We ran DFT (r2SCAN) on ScAs3O9 (space group Cc, #9) (evaluated at temperature T = 300 K) and found that its lattice thermal conductivity (kL) is 1.9 W/m·K, its kL (no isotope scattering) is 1.9 W/m·K, its lattice thermal conductivity κL for 100 nm grains is 1.5 W/m·K, its lattice heat diffusivity is 0.93 mm²/s, its ρc_v is 2.01 MJ/(m³ K) and its heat-capacity-weighted anharmonic phonon linewidth as a percentage of frequency is 2.8.
When chalcopyrite BeGeN2 is calculated with DFT (r2SCAN), the nearest-neighbour Be–N distance is 1.77 Å and the nearest-neighbour Ge–N distance is 1.86 Å.
When p-type carriers in SrCuAs (space group P63/mmc, #194) is calculated with HSE06 + spin-orbit coupling, the S (900 K, doping 1e+18 cm⁻³) is 170 μV/K, the S (900 K, doping 1e+19 cm⁻³) is 267 μV/K and the S (900 K, doping 1e+20 cm⁻³) is 158 μV/K.
When holes in Ba2TiSnO6 (space group Fm-3m) is calculated with HSE06 + spin-orbit coupling, the S (600 K, doping 1e+18 cm⁻³) is 808 μV/K, the S (600 K, doping 1e+19 cm⁻³) is 610 μV/K, the S (600 K, doping 1e+20 cm⁻³) is 412 μV/K and the S (600 K, doping 1e+21 cm⁻³) is 217 μV/K.
When Ce2AuP2O (space group P-1, #2) is calculated with DFT (r2SCAN), the formation energy relative to the convex hull is 0.0 meV atom⁻¹, the E_coh per atom is 5.39 eV atom⁻¹, the mass density is 7.51 g/cc and the formation enthalpy with spin-orbit coupling is -1.900 eV atom⁻¹.
When Be2(BO3)(OH) (space group Pbca) is calculated with DFT (r2SCAN), the static k value is 5.
We ran r2SCAN+U on La2CoMnO6 (space group R-3, #148) and found that its pressure shift rate of the highest-frequency vibrational mode is 5.8 cm-1/GPa, its Grüneisen constant of the highest-frequency vibration is 1.58, its minimum Grüneisen coefficient of vibrational modes with wavenumbers of at least 50 cm-1 is -0.21 and its bulk modulus is 174 GPa.
We ran r2SCAN+U on Ba2Co(SeO3)2Cl2 (space group Pnnm, #58) (evaluated at temperature T = 300 K) and found that its lattice thermal conductivity (kL) is 1.3 W/m·K, its kL (no isotope scattering) is 1.3 W/m·K, its lattice thermal conductivity κL for 100 nm grains is 1.2 W/m·K, its lattice heat diffusivity is 0.70 mm²/s, its ρc_v is 1.92 MJ/(m³ K) and its heat-capacity-weighted anharmonic phonon linewidth as a percentage of frequency is 3.6.
When KLaGeSe4 (space group P21) is calculated with r2SCAN+rVV10 and r2SCAN, the frequency of the strongest IR mode is 301 cm-1, the intensity of the strongest IR band is 162 km/mol, the sum of IR intensities is 1147 km/mol and the frequency of the highest polar LO mode is 315 cm-1.
We ran r2SCAN + spin-orbit coupling on n-type conduction in BaLaCuTeSe2 (space group Cmcm, #63) and found that its S (600 K, doping 1e+18 cm⁻³) is -542 μV/K, its S (600 K, doping 1e+19 cm⁻³) is -345 μV/K, its S (600 K, doping 1e+20 cm⁻³) is -161 μV/K and its S (600 K, doping 1e+21 cm⁻³) is -43 μV/K.
We ran r2SCAN+rVV10 on C16H14K2N6O5 (space group C2) and found that its highest phonon frequency ω_max is 3460 cm-1, its maximum longitudinal phonon frequency at the Gamma point is 3460 cm-1, its phonon band centre is 1029 cm-1, its Debye temperature θD from the average phonon frequency is 1974 K, its width of the largest phonon bandgap is 1354 cm-1 and its ZPE is 191.4 meV atom⁻¹.
When HfTe5 (space group Cm, #8) is calculated with r2SCAN and r2SCAN+rVV10, the electronic dielectric constant is 22.1, the ε0 − ε∞ is 58.1, the refr. index is 4.71, the refractive index anisotropy (Δn) is 2.796, the sub-gap reflectivity R is 0.422 and the electronic contribution to the polarizability is 40.7 Å³ per formula unit.